crystal	system	method	remark	O 1s core-electron binding energy (CEBE) from the adsorbate-free substrate's vacuum level on a scale anchored to one measured line [eV]	O 1s binding energy shift relative to the substrate peak [eV]	initial-state component of the O 1s binding energy shift with respect to the substrate line [eV]	core-hole screening contribution to the O 1s BE shift relative to the substrate signal [eV]
α-cristobalite SiO2(101) with 4.9 single silanols per nm²	surface O atom (bonded to H and Si, and to Ge of the adsorbate; donating an H bond to O; 0.3 Å below the adsorbate-free surface's top heavy atom) beside intact adsorbed GeH2, coverage 0.61 per nm²	r2SCAN ΔSCF on r2SCAN+rVV10 geometries	its lab check passed, but had no case like this; at best metastable, as a reacted form is lower	539.36	1.39	1.32	0.07
aminated monoclinic HfO$_2$(001) (bridging NH$_2$: 3.8 nm⁻², bridging OH: 3.8 nm⁻²)	surface O atom (bonded to H and 2 Hf, and to Hf of the adsorbate; donating an H bond to O; 0.9 Å below the adsorbate-free surface's top heavy atom) beside the adsorbed product of the step N-H* + Hf(NMe2)4 → N-Hf(NMe2)3* + HNMe2, θ = 0.95 nm⁻²	r2SCAN ΔSCF on r2SCAN+rVV10 geometries	its lab check passed, but had no case like this; the surface is metastable, as it has a lower form; the product may have lower forms	536.01	1.30	0.63	0.67